First-principles data

* (2×2)-O/Ru(0001) with 1/4 ML of O at hcp sites, reaction aniline → NHPh* + H* (by N-H scission, on the surface's metal atoms), 1.01 nm² cell: rev-vdW-DF2//r²SCAN+rVV10 (remark: not checked against measurements) energy change of reaction from isolated reactants to adsorbed products -0.86 eV
* reaction CH3C(CH2)C(CH3)CH3* → dmbd* + H* on Al-terminated RuAl(100), dmbd: 2,3-dimethylbutadiene: r²SCAN+rVV10//rev-vdW-DF2 (remark: not checked against measurements) reaction energy with each species adsorbed separately 0.15 eV
* H transfer to the surface, SiH2OC(CH3)(CHC(CH3)(O))* → SiHOC(CH3)(CHC(CH3)(O))* + H*, on Co(0001): optB88-vdW//rev-vdW-DF2 (remark: not checked against measurements) reaction energy with each species adsorbed separately -0.16 eV
* Ge(100)-(2×1), with one H on each dimer atom, etch step (*Ge)2GeF2 + F2(g) → (*Ge)GeF3 + *GeF (F2 breaking the Ge-Ge back bond; once the site has reacted with 1 HF), 1.28 nm² cell: rev-vdW-DF2//r²SCAN+rVV10 (remark: not checked against measurements) reaction energy from separated reactants to product -5.82 eV, reaction energy at the most favourable site found (product relative to separated reactants) -5.98 eV
* clean silicon (001) 2×1 surface with SB steps of the rebonded type, reaction H2O(g) → OH* + H* (dissociative adsorption) at two neighbouring rebonded atoms at a step's foot (bare Si and bare Si), 4.73 nm² cell: HSE06-D3(BJ)//r²SCAN+rVV10 (remark: not checked against measurements; a structure isn't fully relaxed; its electronic state is in doubt; the steps were kept buckled, though a level form with spins is lower in some methods) reaction energy relative to the separated reactants -2.73 eV
* *CHCHCHCHCH → *CHCHCHCCH + *H on the Co/Si-terminated CoSi(100) facet: rev-vdW-DF2 (remark: not checked against measurements) reaction energy with each species adsorbed separately 0.50 eV
* reaction Ta(cyclo[CCHCHCHCH])(Cp)* → Ta(Cp)* + cyclo[CCHCHCHCH]* on Si-terminated TaSi2(10-12): optB88-vdW//rev-vdW-DF2 (remark: this method puts whole depositions too far uphill) reaction energy with each species adsorbed separately -0.44 eV
* amorphous Al2O3 with 7.2 OH per 100 Å² of surface, reaction O-H* + WCl5 → O-WCl4* + HCl at a full inhibitor layer of aniline (bound by aniline + OH* → C6H6N* + H2O; 4.5 per nm²), less one molecule per cell,, 1.11 nm² cell: rev-vdW-DF2//r²SCAN+rVV10 (remark: not checked against measurements; a surface atom is drawn up, over an unknown barrier; one patch of a glass that a learned potential made; the slab has a lower form) energy change of reaction from isolated reactants to adsorbed products 0.31 eV, reaction energy from the separated reactants to the separated products 0.65 eV
* methylated amorphous SiO2 with 2.8 × 10¹⁴ Si-CH3/cm² and 1.4 × 10¹⁴ OH/cm² (SiOCH model), reaction O-H* + SiH2(NEt2)2 → O-SiH(NEt2)2* + H2 (SiH2(NEt2)2 = bis(diethylamino)silane), 1.45 nm² cell: rev-vdW-DF2//r²SCAN+rVV10 (remark: not checked against measurements; one patch of a glass that a learned potential made; the slab may have a lower form) energy change of reaction from isolated reactants to adsorbed products -1.77 eV, reaction energy from the separated reactants to the separated products -1.70 eV, energy of desorption of the volatile product 0.07 eV
* scission of surface-bound CHCC into surface-bound CHC and a carbon adatom on the Al/Sc termination of Al3Sc(111): optB88-vdW//rev-vdW-DF2 (remark: not checked against measurements; an adsorbed atom has sunk below the surface) reaction energy with each species adsorbed separately 0.02 eV
* glassy Hf2Si2O5N2, reaction Hf-N + NH3 → Hf-NH2 + H-N of one molecule with one Hf-N bond, lowest found in a search over such bonds: PBE0-D3(BJ) on r²SCAN+rVV10 geometries (remark: the same calculation in r2SCAN+rVV10 missed its lab check on reaction energies; a learned potential made the glass; the search is unsure in glasses with a metal; the attacked bond doesn't fully break) overall reaction energy from the free gas molecule and guest-free glass to the product (negative if downhill) -1.55 eV
* monoclinic HfO2(001) with a bridging hydroxyl coverage of 7.6 OH/nm², reaction O-H* + Si2Cl6 → O-Si(SiCl3)Cl2* + HCl (first ligand exchange; SiCl3 = trichlorosilyl), 1.06 nm² cell: r²SCAN+rVV10 (remark: not checked against measurements; other bonds change too) reaction energy from separated reactants to separated products -1.67 eV, E_rxn with the gaseous product still adsorbed, relative to the separated reactants -1.82 eV, energy required to desorb the gaseous product 0.15 eV